Computed values

## MgGa2SiO6 (P-6m2)
MACE-MPA-0 (machine-learned potential) results
remark: doubtful: it includes the strain energy of another functional's geometry
formation energy: -2.1 eV/atom

## post-perovskite MgGeO3 (Cmcm)
HSE06+BSE results
refractive index at 589 nm with excitons: 2.009
experiment: MgGeO3 (phase not stated): refractive index 1.741 (at 589 nm, least principal value)

## Tl2Al2Se3S (Pm)
mBEEF results
onset of strong absorption (10 per μm): 3.297 eV
reflectance at 589 nm: 19.43 %
refractive index at 589 nm: 2.576
extinction coefficient at 589 nm: 0.000
extinction coefficient at 193 nm: 1.726

## Sn3In2Se6 (P-31m)
DFT (PBEsol) results
density of states within about 0.4 eV of the Fermi level: 0.222 states/eV per atom

## indium monoxide (Immm)
HSE12s results
mean electron effective mass: 0.18 m_e

## Mg3Hg5S7Se (P3m1)
DFT (r2SCAN) results
formation energy: -0.7 eV/atom

## Hf3InP (Cmcm), +0.8% uniaxial strain along [010]
DFT (r2SCAN) results
computed band gap: 0.0 eV

## CaBi2TiO6 (P-6m2)
SevenNet-l3i5 (machine-learned potential) results
formation energy: -1.9 eV/atom